amorphous InGaZnO4 with a low mass density of 4.75 g cm⁻³, Zn atom (bonded to 3 O at 1.84 to 2.00 Å), defect-free, quenched sample 7
functional: r2SCAN with semicore states
remark: such values missed their lab check; a learned potential made the glass
⁶⁷Zn NQCC (C_Q): 52.3 MHz

a-InGaZnO (In:Ga:Zn = 1:1:4), Zn atom (bonded to 4 O; 2.79 Å from the defect) at interstitial H (charge +1; as a hydroxyl; nearest metals Zn at 2.3 Å, Zn at 2.4 Å, Zn at 2.5 Å, Zn at 2.6 Å and In at 2.7 Å)
functional: r2SCAN
remark: such values missed their lab check; a learned potential made the glass; the sign means little, as η is near 1
⁶⁷Zn NQCC (C_Q): -9.0 MHz
EFG asymmetry parameter η: 0.99

amorphous In-Ga-Zn oxide (In:Ga:Zn = 1:3:6), Zn atom (bonded to 4 O and 1 H; to 5 O without the defect; 2.20 Å from the defect) at an O vacancy holding one H (charge -1; as H on metal; the missing O was bonded to 2 Ga and 2 Zn; nearest metals Ga at 1.8 Å, Ga at 2.2 Å, Zn at 2.4 Å, Zn at 2.6 Å and Zn at 2.9 Å)
functional: HSE06 on r2SCAN geometries
remark: such values missed their lab check; a learned potential made the glass; metals trap two of the electrons, and in HSE06 such forms are almost never as stable as charge +1
⁶⁷Zn NQCC (C_Q): -21.8 MHz

gallium zinc oxide (amorphous, 1 Ga per 2 Zn), Zn atom (bonded to 4 O; 3.23 Å from the defect) at interstitial H (charge +1; as a hydroxyl; nearest metals Zn at 2.3 Å, Zn at 2.4 Å, Ga at 2.5 Å, Zn at 2.5 Å and Zn at 2.6 Å)
functional: LAK on r2SCAN geometries
remark: such values missed their lab check; a learned potential made the glass
⁶⁷Zn NQCC (C_Q): 12.1 MHz